Calculated properties

With r2SCAN, we obtain for CdAlGaSe3Te (space group P1) (+1.5% biaxial strain in the (100) plane) (remark: without LO-TO splitting) a top optical phonon of 352 cm⁻¹. With PBEsol, we obtain for AlTa5 (space group Cmmm) (remark: without LO-TO splitting) a top optical phonon of 297 cm⁻¹. With HSE06, we obtain for H4Lu2S2Sr (space group I4/mmm) (uniaxial strain ∥ [100]: +1%) (remark: without LO-TO splitting) a top optical phonon of 1128 cm⁻¹. Calculations on KS2Sb (space group P-3m1) with LDA (remark: without LO-TO splitting) yield a top optical phonon of 258 cm⁻¹.